Simulation summary

compound; system; functional; remark; result
aqueous protolysis reaction [Co(C₂H₇NO)(H₂O)₄]³⁺ ⇄ [Co(C₂H₆NO)(H₂O)₄]²⁺ + H⁺; ligand, in any protonation state: ethanolamine; PBE0-D3(BJ)/SMD//B3LYP-D4 with 12 explicit outer waters; "the same calculation in ωB97M-V/SMD missed its lab check; the method's mean absolute error on like measurements is 2.2 log units"; pKa at 25 °C 1.6
aqueous ionization of [Sn(NO₃)(H₂O)₃]⁺ to [Sn(NO₃)(OH)(H₂O)] and H⁺ accompanied by H₂O loss; ligand, in any protonation state: nitrate; r2SCAN-D4/SMD//B3LYP-D4 with no outer waters and a literature proton hydration energy; "the same calculation in ωB97M-V/SMD missed its lab check; the method's mean absolute error on like measurements is 4.0 log units"; pKa at 25 °C -0.2
aqueous deprotonation step [Ta(C₂O₄)(OH)₄]⁻ → [TaO(C₂O₄)(OH)₃]²⁻ + H⁺; ligand, in any protonation state: oxalate; ωB97M-V/SMD//B3LYP-D4 with 12 explicit outer waters plus a DLPNO-CCSD(T) correction found without them; "the same calculation in ωB97M-V/SMD missed its lab check; the method's mean absolute error on like measurements is 1.9 log units"; pKa at 25 °C 5.9
acid dissociation [Ru(C₂H₄NO₂)(H₂O)₄]⁺ ⇌ [Ru(C₂H₄NO₂)(OH)(H₂O)₃] + H⁺ in water; ligand, in any protonation state: glycinate; PBE0-D3(BJ)/SMD//B3LYP-D4 with 12 explicit outer waters; "the same calculation in ωB97M-V/SMD missed its lab check; the method's mean absolute error on like measurements is 2.2 log units"; pKa at 25 °C 7.6
aqueous acid–base equilibrium [As(C₂H₃O₂)(OH)₂] ⇌ H⁺ + [AsO(C₂H₃O₂)(OH)]⁻; ligand, in any protonation state: acetate; LC-ωPBE-D3(BJ)/SMD//B3LYP-D4 with no outer waters and a literature proton hydration energy; "the same calculation in ωB97M-V/SMD missed its lab check; the method's mean absolute error on like measurements is 4.1 log units"; pKa at 25 °C 12.6
the aqueous equilibrium [Ru(NO3)2(H2O)4]⁺ ⇌ [Ru(NO3)2(OH)(H2O)3] + H⁺; ligand, in any protonation state: nitrate; LC-ωPBE-D3(BJ)/SMD//B3LYP-D4 with no outer waters and a literature proton hydration energy; "the same calculation in ωB97M-V/SMD missed its lab check; the method's mean absolute error on like measurements is 4.1 log units"; pKa at 25 °C -0.4
acid dissociation [Au(C₃H₄N₂)(H₂O)]⁺ ⇌ [Au(C₃H₄N₂)(OH)] + H⁺ in water; ligand, in any protonation state: imidazole; LC-ωPBE-D3(BJ)/SMD//B3LYP-D4 with no outer waters and a literature proton hydration energy; "the same calculation in ωB97M-V/SMD missed its lab check; the method's mean absolute error on like measurements is 4.1 log units"; pKa at 25 °C 5.3
aqueous protolysis reaction [Ga(C₃H₄N₂)₂(H₂O)₄]³⁺ ⇄ [Ga(C₃H₄N₂)₂(OH)(H₂O)₃]²⁺ + H⁺; ligand, in any protonation state: pyrazole; ωB97M-V/SMD//B3LYP-D4 with no outer waters and a literature proton hydration energy; "this method missed its lab check; the method's mean absolute error on like measurements is 4.1 log units"; "pKa at 25 °C -3.6; standard Gibbs energy of reaction at 25 °C -20.3 kJ/mol"
aqueous ionization of [Y(C₂O₄)(H₂O)₇]⁺ to [Y(C₂O₄)(OH)(H₂O)₅] and H⁺ accompanied by H₂O loss; ligand, in any protonation state: oxalate; ωB97M-V/C-PCM//B3LYP-D4 with no outer waters and a literature proton hydration energy; the same calculation in ωB97M-V/SMD missed its lab check; pKa at 25 °C 4.5
acid dissociation [Sr(C₂H₄NO₂)(H₂O)₇]⁺ ⇌ [Sr(C₂H₄NO₂)(OH)(H₂O)₆] + H⁺ in water; ligand, in any protonation state: glycinate; PBE0-D3(BJ)/SMD//B3LYP-D4 with 12 explicit outer waters; "the same calculation in ωB97M-V/SMD missed its lab check; the method's mean absolute error on like measurements is 2.2 log units"; pKa at 25 °C 6.5
the aqueous equilibrium [Au(NO3)(H2O)3]²⁺ ⇌ [Au(NO3)(OH)(H2O)2]⁺ + H⁺; ligand, in any protonation state: nitrate; r2SCAN-D4/SMD//B3LYP-D4 with 12 explicit outer waters; "the same calculation in ωB97M-V/SMD missed its lab check; the method's mean absolute error on like measurements is 2.6 log units"; pKa at 25 °C -2.6
the aqueous equilibrium [Sr(NO3)(H2O)8]⁺ ⇌ [Sr(NO3)(OH)(H2O)6] + H2O + H⁺; ligand, in any protonation state: nitrate; ωB97M-V/SMD//B3LYP-D4 with 12 explicit outer waters; "this method missed its lab check; the method's mean absolute error on like measurements is 1.6 log units"; "pKa at 25 °C 13.5; standard Gibbs energy of reaction at 25 °C 77.1 kJ/mol"
aqueous acid–base equilibrium [Pb(C₂O₄)(H₂O)₃] ⇌ H⁺ + [Pb(C₂O₄)(OH)(H₂O)₂]⁻; ligand, in any protonation state: oxalate; PBE0-D3(BJ)/SMD//B3LYP-D4 with 12 explicit outer waters; "the same calculation in ωB97M-V/SMD missed its lab check; the method's mean absolute error on like measurements is 2.2 log units"; pKa at 25 °C 7.5
[Co(H₃SiO₄)(H₂O)₅]²⁺(aq) ⇌ [Co(H₃SiO₄)(OH)(H₂O)₄]⁺(aq) + H⁺(aq); ligand, in any protonation state: silicate; DLPNO-CCSD(T)/CBS//B3LYP-D4 plus ωB97M-V/SMD solvation with no outer waters and a literature proton hydration energy; "the same calculation in ωB97M-V/SMD missed its lab check; the method's mean absolute error on like measurements is 4.4 log units"; pKa at 25 °C -2.2
the aqueous equilibrium [As(C2O4)(OH)(H2O)] ⇌ [As(C2O4)(OH)2]⁻ + H⁺; ligand, in any protonation state: oxalate; PBE0-D3(BJ)/SMD//B3LYP-D4 with 12 explicit outer waters; "the same calculation in ωB97M-V/SMD missed its lab check; the method's mean absolute error on like measurements is 2.2 log units"; pKa at 25 °C -3.8
the aqueous equilibrium [Ce(C2O4)2(H2O)4]⁻ ⇌ [Ce(C2O4)2(OH)(H2O)2]²⁻ + H2O + H⁺; ligand, in any protonation state: oxalate; r2SCAN-D4/SMD//B3LYP-D4 with no outer waters and a literature proton hydration energy; "the same calculation in ωB97M-V/SMD missed its lab check; the method's mean absolute error on like measurements is 4.0 log units; Ce's f orbital was held fixed, which can move it by several kJ/mol"; pKa at 25 °C 13.5
aqueous deprotonation step [TeO(C₂H₄NO₂)(OH)₄]⁻ → [TeO₂(C₂H₄NO₂)(OH)₃]²⁻ + H⁺; ligand, in any protonation state: glycinate; r2SCAN-D4/SMD//B3LYP-D4 with no outer waters and a literature proton hydration energy; "the same calculation in ωB97M-V/SMD missed its lab check; the method's mean absolute error on like measurements is 4.0 log units"; pKa at 25 °C 13.2